Simulation summary

r2SCAN+SOC predicts that the Ti-W-Cu-Rh compound TiWCu2Rh2 (Imm2) has a formation energy per atom of -0.01 eV atom⁻¹.
HSE06 predicts that Ga5NAs3Sb (R3m) (remark: doubtful: it includes the strain energy of another functional's geometry) has a formation energy per atom of -0.18 eV atom⁻¹.
MACE-MPA-0 (machine-learned potential) predicts that the cadmium tin oxide Cd4SnO5 (I4/mmm) has a formation energy per atom of -1.12 eV atom⁻¹.
r2SCAN predicts that the lead mercury telluride PbHgTe2 (C2/m) (ordered C2/m structure) has a formation energy per atom of -0.25 eV atom⁻¹.
RPA@r2SCAN predicts that NbRe2S4Se2 (P3m1) has a formation energy per atom of -0.54 eV atom⁻¹.
MACE-MPA-0 (machine-learned potential) predicts that the titanium palladium silicide Ti3Pd4Si4 (Immm) has a formation energy per atom of -0.71 eV atom⁻¹.
TM gives FeRh4In5 (P4/mmm) (remark: doubtful: it includes the strain energy of another functional's geometry) a formation energy per atom of -0.38 eV atom⁻¹.
mBEEF predicts that the magnesium lead mercury telluride Mg2PbHg4Te7 (R3m) (remark: doubtful: it includes the strain energy of another functional's geometry) has a formation energy per atom of -0.47 eV atom⁻¹.
r2SCAN predicts that Zr4AsP3 (Pm-3m) has a formation energy per atom of -1.45 eV atom⁻¹.
LDA predicts that Sn2PtS3Se3 (P3m1) (remark: doubtful: it includes the strain energy of another functional's geometry) has a formation energy per atom of -0.42 eV atom⁻¹.
PET-OMat-S (machine-learned potential) gives the Pd-Ni-Sn compound Pd4Ni3Sn2 (C2/m) a formation energy per atom of -0.29 eV atom⁻¹.
r2SCAN predicts that the Fe-Al-Ga compound Fe9Al2Ga (C2/m) (ordered C2/m structure) (remark: doubtful: it includes the strain energy of another functional's geometry) has a formation energy per atom of -0.10 eV atom⁻¹.
HSE06 predicts that Nb3Si5C8 (P3m1) (remark: doubtful: it includes the strain energy of another functional's geometry) has a formation energy per atom of 0.03 eV atom⁻¹.
PET-OMat-S+D3(BJ) (machine-learned potential) gives In4Al2SbAs5 (P3m1) a formation energy per atom of -0.16 eV atom⁻¹.
r2SCAN+rVV10 predicts that the Re-Ag compound Re2Ag (Fmmm) has a formation energy per atom of 0.46 eV atom⁻¹.
r2SCAN gives Ag2CdSnS2Se2 (P1) a formation energy per atom of -0.35 eV atom⁻¹.
AM05 gives the lead mercury tin telluride Pb2HgSnTe4 (R3m) (remark: doubtful: it includes the strain energy of another functional's geometry) a formation energy per atom of -0.29 eV atom⁻¹.
PET-OMat-S (machine-learned potential) predicts that the cadmium beryllium zinc sulfide CdBeZn2S4 (I-42m) has a formation energy per atom of -0.82 eV atom⁻¹.
PBEsol predicts that the Fe-Co-Pd-Ni compound Fe7Co5PdNi (P4mm) has a formation energy per atom of 0.01 eV atom⁻¹.
rSCAN gives A15 V3Sn (Pm-3n) (remark: doubtful: it includes the strain energy of another functional's geometry) a formation energy per atom of -0.10 eV atom⁻¹. Experiment gives it a formation enthalpy of -66.9 kJ/mol (cubic, 298 K).
r2SCAN+rVV10 gives LaScPtCoZn4 (Amm2) a formation energy per atom of -0.40 eV atom⁻¹.
PBEsol gives the lead chromium sulfide PbCrS2 (P4/nmm) a formation energy per atom of -0.40 eV atom⁻¹.
WC gives the rubidium bismuth sulfide RbBiS2 (R3m) a formation energy per atom of -0.80 eV atom⁻¹.
PET-OMat-S (machine-learned potential) predicts that the chromium zirconium niobium nitride CrZr2NbN4 (I-4m2) has a formation energy per atom of -1.21 eV atom⁻¹.